Calculated properties

| Formula | Case | Method | Bader charge of Y (one atom 4.3 Å from the defect's centre) [e] | Bader charge of O (one atom 4.7 Å from the defect's centre) [e] | Bader charge of O (mean over 2 atoms 4.9 Å from the defect's centre) [e] |
|---|---|---|---|---|---|
| cubic yttria | nearest-neighbor O$_\text{i}$–O$_\text{i}$ pair, charge -2 | r2SCAN | 2.21 | -1.44 | -1.44 |